Simulation summary

Crystal	Symmetry	System	Theory	Remark	Eem for electron capture at q = +2 (vertical, if radiative) [eV]
monoclinic hafnium oxide	P2_1/c, #14	H at an interstitial site paired with an O interstitial (H_i–O_i), net spin moment: 1 μB for charge +2, 0 μB for charge +1, metastable defect configuration for charge +1	r2SCAN	the pair isn't bound at some charges; one charge is only metastable; such energies were too low in their lab check	2.86